r2SCAN-L predicts that Sc₃CuZn₂CdSi₂ (space group No. 38) has an average DOS within approximately ±0.4 eV of the Fermi level of 0.335 states/eV per atom.
DFT-LDA gives O incorporated on the S sublattice in Ti₇As₂S₂ (space group No. 44) (substituted fraction x = 1/6) an average DOS within approximately ±0.4 eV of the Fermi level of 0.700 states/eV per atom.
r2SCAN+rVV10 gives Cd incorporated on the Au sublattice in Rh₃AuZn₄ (space group No. 47) (substituted fraction x = 1/4) an average DOS within approximately ±0.4 eV of the Fermi level of 0.292 states/eV per atom.
HSE06 hybrid DFT gives N incorporated on the O sublattice (next to 4 Lu) in pyrochlore Lu₂Ir₂O₇ (substituted fraction x = 1/28) an average DOS within approximately ±0.4 eV of the Fermi level of 0.267 states/eV per atom.
MS-PBEl predicts that ZrRu₂Ge₂ (space group No. 139) has an average DOS within approximately ±0.4 eV of the Fermi level of 0.416 states/eV per atom.
DFT-LDA predicts that Pt incorporated on the Ni sublattice (site 4 of 4) in Ni₉GeSb₂ (space group No. 123) (Pt doping level: 11.1%) has an average DOS within approximately ±0.4 eV of the Fermi level of 0.688 states/eV per atom.
DFT (PBEsol) predicts that La3Pt2Pd2Ge4 (space group Immm) has an average DOS within approximately ±0.4 eV of the Fermi level of 0.673 states/eV per atom.
r2SCAN+D3(BJ) gives neutral antisite Al on the Cu sublattice (next to 6 Al and 4 Cu) in ZrCu₅Al₇ (space group No. 5) (26-atom supercell) an average DOS within approximately ±0.4 eV of the Fermi level of 0.258 states/eV per atom.
DFT (PBEsol) gives MoPt6Ni5 (space group Cmmm) an average DOS within approximately ±0.4 eV of the Fermi level of 1.233 states/eV per atom, a spin polarisation near the Fermi level of -21.60 % and a maximum atom-resolved spin moment of 0.509 μB.
r2SCAN+SOC gives a neutral Cu-on-Rh antisite in RhCu7 (space group Fm-3m) (32-atom cell) an average DOS within approximately ±0.4 eV of the Fermi level of 0.377 states/eV per atom.
MS1 gives Co substituting for Cu (site 1 of 2) in Ba2YCu4O8 (space group Cmmm) (25% Co) an average DOS within approximately ±0.4 eV of the Fermi level of 0.199 states/eV per atom and a spin polarisation near the Fermi level of -17.79 %.
r2SCAN meta-GGA predicts that neutral antisite Sc on the Zr sublattice in Sc₂ZrZn (space group No. 123) (32-atom supercell) has an average DOS within approximately ±0.4 eV of the Fermi level of 0.989 states/eV per atom.
HSE06 hybrid DFT gives a neutral vacancy on the Rh sublattice in Sc₄RhPdGa₂ (space group No. 166) (32-atom supercell) an average DOS within approximately ±0.4 eV of the Fermi level of 0.432 states/eV per atom.
r2SCAN+SOC gives Cu substituting for Pd (next to 7 Ga, 1 Hf and 6 Pd) in HfPd3Ga2 (space group P-3m1) (1 in 18) an average DOS within approximately ±0.4 eV of the Fermi level of 0.422 states/eV per atom.
HISS gives a neutral Ga-on-Al antisite (next to 1 N) in Ga3Al3NAs5 (space group Pm) (24-atom cell) an average DOS within approximately ±0.4 eV of the Fermi level of 0.003 states/eV per atom.
r2SCAN meta-GGA predicts that a neutral vacancy on the Al sublattice (8-fold site) in Rh₅NiAl₄ (space group No. 123) (40-atom supercell) has an average DOS within approximately ±0.4 eV of the Fermi level of 0.401 states/eV per atom, a spin polarisation near the Fermi level of -38.54 % and a maximum atom-resolved spin moment of 1.125 μB.
r2SCAN meta-GGA predicts that a neutral Cu vacancy (site 1 of 2) in Ti2RhPtCu2Al2 (space group P-4m2) (32-atom cell) has an average DOS within approximately ±0.4 eV of the Fermi level of 0.566 states/eV per atom.
AM05 predicts that Pd₂CdIn₅ (space group No. 38) has an average DOS within approximately ±0.4 eV of the Fermi level of 0.357 states/eV per atom.
DFT (PBEsol) predicts that neutral interstitial H in Fe₃Pt₂Ni₃ (space group No. 99) (32-atom supercell) has an average DOS within approximately ±0.4 eV of the Fermi level of 0.979 states/eV per atom, a spin polarisation near the Fermi level of -37.98 %, a total spin magnetic moment of the cell of 43.43 μB and a maximum atom-resolved spin moment of 2.887 μB.
DFT (PBEsol) gives Co₄NiCu (space group No. 156) an average DOS within approximately ±0.4 eV of the Fermi level of 0.921 states/eV per atom, a spin polarisation near the Fermi level of -57.00 %, a G_Hill of 93.43 GPa, a VRH Young's modulus of 245.3 GPa, a c11 of 363.0 GPa and a c12 of 184.0 GPa.
DFT (PBEsol) gives Cd incorporated on the Si sublattice in Ti₅Si₃ (space group No. 193) (substituted fraction x = 1/12) an average DOS within approximately ±0.4 eV of the Fermi level of 0.734 states/eV per atom.
TM gives Pt incorporated on the Al sublattice in B2 PdAl (substituted fraction x = 1/16) an average DOS within approximately ±0.4 eV of the Fermi level of 0.306 states/eV per atom.
rev-vdW-DF2 gives Au incorporated on the Ag sublattice (next to 9 Ag and 3 Cu) in Ag₂Cu₅Al₅ (space group No. 156) (substituted fraction x = 1/8) an average DOS within approximately ±0.4 eV of the Fermi level of 0.317 states/eV per atom.
HSE06 hybrid DFT gives neutral interstitial B in Ta₂CN (space group No. 187) (32-atom supercell) an average DOS within approximately ±0.4 eV of the Fermi level of 0.318 states/eV per atom.
TASK gives Sb substituting for Ru (site 2 of 2) in 6H-BaRuO3 (space group P63/mmc) (1 in 6) an average DOS within approximately ±0.4 eV of the Fermi level of 0.573 states/eV per atom.
r2SCAN meta-GGA predicts that La₂Ru₃Co (space group No. 166) has an average DOS within approximately ±0.4 eV of the Fermi level of 0.945 states/eV per atom, a spin polarisation near the Fermi level of -19.06 % and a maximum atom-resolved spin moment of 1.685 μB.
DFT (PBEsol) gives Si substituting for As in PtPd5As (space group P4/mmm) (1 in 4) an average DOS within approximately ±0.4 eV of the Fermi level of 0.841 states/eV per atom.
HSE06 hybrid DFT predicts that Ag₃BiSe₄ (space group No. 31) has an average DOS within approximately ±0.4 eV of the Fermi level of 0.220 states/eV per atom.
SG4 gives Si incorporated on the Ga sublattice (5-fold site) in SrPtGa₃ (space group No. 15) (substituted fraction x = 1/18) an average DOS within approximately ±0.4 eV of the Fermi level of 0.338 states/eV per atom.
OFR2 gives a neutral C interstitial in RuNi4 (space group I4/m) (30-atom cell) (remark: doubtful: the average over energy may be far from the value at the Fermi level itself, and can even change the other way) an average DOS within approximately ±0.4 eV of the Fermi level of 1.468 states/eV per atom.
HSE06 hybrid DFT gives Zr₃AgZn₂ (space group No. 123) (remark: doubtful: it relaxed to a cell whose proportions differ from the given one's by over 8%) an average DOS within approximately ±0.4 eV of the Fermi level of 0.528 states/eV per atom.
GAM predicts that a neutral vacancy on the Ge sublattice in Fe₂Co₃Ge (space group No. 164) (36-atom supercell) (remark: doubtful) has an average DOS within approximately ±0.4 eV of the Fermi level of 0.507 states/eV per atom, a spin polarisation near the Fermi level of -34.87 % and a total spin magnetic moment of the cell of 62.63 μB.